First-principles data

- Br2ClI [C2/m], (001) plane strained biaxially by +3%: HSE06+D3 maximum first-shell Br–neighbour separation r_max 2.714 Å, out-of-plane strain normal to (001) -2.610 %